{"compound": "ruthenium monoaluminide", "space_group": "Pm-3m, #221", "system": "indium diffusion by exchange with a vacancy, substitutional on the Al site, paired with V_Al", "method": "DFT (r2SCAN)", "remark": "not checked against measurements; a structure wasn't relaxed in its final electronic state; the vacancy wasn't relaxed in its final electronic state; in the lowest pair an atom of Ru has filled the Al vacancy and left its own site empty", "solute–vacancy binding energy (positive = attractive) [eV]": 0.46}
{"compound": "monoclinic ZrO2", "space_group": "P21/c", "system": "Ge on Zr's site next to Ge on Zr's site, charge -1, spin 1/2, about C1 symmetry, nucleus: O with 3 Zr at 2.13 to 2.24 Å and 1 Ge at 2.41 Å, 2.41 Å from the atom with the most spin", "method": "hybrid DFT (HSE06)", "remark": "this charge is never the stable one", "integrated p spin density inside the atomic PAW sphere [electrons]": 0.061}
{"compound": "a-InGaZnO (In:Ga:Zn = 5:1:6)", "system": "In atom (bonded to 4 O; to 5 O without the defect; 2.48 Å from the defect) at an O vacancy holding two H (charge 0; as one H on metal and a hydroxyl; the missing O was bonded to 2 In and 1 Ga; nearest metals Ga at 1.9 Å, In at 2.3 Å, In at 2.5 Å, Zn at 3.2 Å and Zn at 3.8 Å)", "method": "DFT (r2SCAN)", "remark": "such values missed their lab check, which had only other elements; a learned potential made the glass; it may ionize in a larger cell", "¹¹⁵In quadrupolar coupling constant C_Q [MHz]": -361, "asymmetry parameter of the nuclear quadrupole interaction": 0.67}
{"compound": "Mo", "space_group": "Im-3m", "system": "ordered alloy with Al on 1 of 16 Mo sites, neutral Mo15Al cell of symmetry Pm-3m, in tension along [100], other stresses relaxed", "method": "DFT (PBEsol)", "true stress at 15% elongation [GPa]": 25.3}
{"compound": "Pb2ZrTiO6", "space_group": "R3m", "system": "Pd on Pb's site, on the 3a site with 9 O neighbours at a mean 2.77 Å", "method": "hybrid DFT (HSE06)", "r_min(Pd–O), charge state q = +2 [Å]": 1.99, "displacement of Pd from the lattice site in charge state +2 [Å]": 1.95, "r_min(Pd–O), charge state q = +1 [Å]": 2.00, "displacement of Pd from the lattice site in charge state +1 [Å]": 1.69, "r_min(Pd–O), charge state q = 0 [Å]": 2.01, "displacement of Pd from the lattice site in charge state 0 [Å]": 1.50}
{"compound": "monoclinic hafnium(IV) oxide", "space_group": "P21/c, #14", "system": "magnesium–copper complex (Mg_{Hf}–Cu_{i}), charge state -3", "method": "DFT (r2SCAN)", "remark": "such values missed their lab check", "O 1s EB(defective) − EB(pristine) in the initial-state picture for an atom 1.6 Å from the defect centre [eV]": -0.92, "O 1s EB(defective) − EB(pristine) in the initial-state picture for an atom 1.7 Å from the defect centre [eV]": -0.53, "O 1s EB(defective) − EB(pristine) in the initial-state picture for an atom 2.4 Å from the defect centre [eV]": -1.00, "O 1s EB(defective) − EB(pristine) in the initial-state picture for an atom 2.5 Å from the defect centre [eV]": -0.94, "O 1s EB(defective) − EB(pristine) in the initial-state picture for an atom 2.9 Å from the defect centre [eV]": -0.99, "O 1s binding energy shift from the defect-free crystal in the initial-state approximation, for one atom 3.1 Å from the defect centre (lower value of 2 site types at this distance) [eV]": -0.80}
{"compound": "clean GaAs(110)", "system": "C atom (in CH3; bonded to 3 H, and to Ga of the surface) of the adsorbed product of the step AlMe3 → AlMe2* + Me*, 0.74 nm⁻² coverage", "method": "HSE06 ΔSCF on r2SCAN+rVV10 geometries", "remark": "not checked against measurements; the product may have lower forms", "C 1s CLS (reference: C bonded to 3 H and Al in TMAl gas) [eV]": -1.55}
{"compound": "ScF3(100) (5-fold-coordinated site)", "system": "reaction Sc(NMe2)3* → Sc vacancy + Sc(NMe2)3(g) at a top Sc atom (originally bonded to 5 F), simulation cell with a 1.62 nm² cross-section parallel to the surface", "method": "r2SCAN+rVV10", "remark": "not checked against measurements; a state may be metastable; includes a rearrangement of the surface; the vacancy's form may be peculiar to r2SCAN+rVV10", "desorption energy of the volatile etch product [eV]": 5.27}
{"compound": "hydroxylated α-cristobalite SiO2(101) (single silanols, 4.9 OH/nm²)", "system": "band of the bend of OH bonded to Hf and Si (mixed with the bend of OH bonded to Hf; Hf-O stretch of OH bonded to Hf; the lower in wavenumber of 2 such; 2 modes per cell) at the reacting site before the step Hf-O-H* + SiMe3(NMe2) → Hf-O-SiMe3* + HNMe2 (earlier: HfCl4 binds at O-H and loses Cl as HCl, then H2O replaces the grafted group's Cl with OH, releasing HCl (three times)), cell covering 1.6 square nanometres", "method": "DFT (PBEsol)", "remark": "such values missed their lab check in r2SCAN+rVV10; less sure, as it couples to atoms that were held", "intensity-weighted centroid of the harmonic frequencies [1/cm]": 542}
{"compound": "zinc-blende boron nitride", "system": "beryllium–carbon complex (Be_{B}–C_{N}), energetically preferred configuration in each charge state", "method": "DFT (r2SCAN)", "remark": "not checked against measurements", "transition level ε(0/-1) measured from the VBM [eV]": 0.90, "pressure dependence of the (0/-1) level above EV, d(ET − EV)/dP [meV/GPa]": 0, "shift per unit pressure of the (0/-1) trap depth measured from the conduction band edge, EC − ET [meV/GPa]": 4}
{"compound": "shorted thin-film capacitor of wurtzite-structured Ga0.67Sc0.33N(0001) with Al-terminated RhAl(001) as top and bottom electrodes", "system": "t = 8 cation layers, ordered zigzag chains of minority cations, RhAl (CsCl type) strained to film, monodomain, abrupt interfaces", "method": "r2SCAN+rVV10", "remark": "not checked against measurements", "E⊥ in the film (normal to the film plane, negative if opposing P) [MV/cm]": 6.9}
{"compound": "amorphous indium-gallium oxide (2:1 In:Ga)", "system": "Ga atom (bonded to 4 O; 2.47 Å from the defect) at an O vacancy (charge +2; the missing O was bonded to 3 In and 1 Ga; nearest metals In at 2.4 Å, Ga at 2.5 Å, In at 2.5 Å, In at 2.6 Å and Ga at 3.3 Å)", "method": "DFT (r2SCAN)", "remark": "not checked against measurements; a learned potential made the glass; includes a lasting rearrangement of the glass; without the cell's charged background, about 0.2 eV higher per unit of positive charge; with the core hole its sign may differ", "initial-state chemical shift of the Ga 1s binding energy from its mean in the defect-free film [eV]": -0.03, "ΔEB(Ga 1s, initial state) with respect to the same site in the defect-free cell [eV]": 0.17}